DFT results

crystal, space group, case, method, "single-grain lattice thermal conductivity κl (a axis, 100 nm grain) [W/m·K]", lattice thermal conductivity along the b axis within a single 100 nm grain [W/m·K], grain-interior phonon thermal conductivity parallel to c at 100 nm grain size [W/m·K]
sigma-nickel pyrophosphate, -, calculated at 300 K, r2SCAN+U, 2.9, 2.4, 2.7
orthorhombic AlCa3N3, Cmce, calculated at 300 K, r²SCAN, 2.8, 3.8, 3.2
trigonal IrPtCaO6, P-31c, calculated at 600 K, r²SCAN, 6.3, 6.3, 1.7
trigonal CrTmTeO6, P-31c, calculated at 600 K, r2SCAN+U, 4.8, 4.8, 3.9
orthorhombic BaFe2O4 (barium monoferrite), Cmc21, calculated at 600 K, r2SCAN+U, 1.2, 1.1, 1.2
monoclinic WLuO4, P2/c, calculated at 600 K, r2SCAN+U, 3.1, 2.1, 3.1
orthorhombic Gd4GeO8, Pnma, calculated at 300 K, r²SCAN, 1.6, 2.5, 2.7
In4GeSb2Te, I-42m, at 600 K, r2SCAN+rVV10, 1.6, 1.6, 1.5
trigonal PdMnTeO6, P-31c, calculated at 600 K, r2SCAN+U, 5.5, 5.5, 2.2
rhombohedral HfNI (hafnium nitride iodide), R-3m, calculated at 600 K, r2SCAN+rVV10, 6.5, 6.5, 0.37
β-lanthanum pentaborate, -, calculated at 600 K, r²SCAN, 2.5, 1.6, 2.2
orthorhombic Sn2CaO5, Cmcm, calculated at 300 K, r²SCAN, 4.5, 2.8, 3.6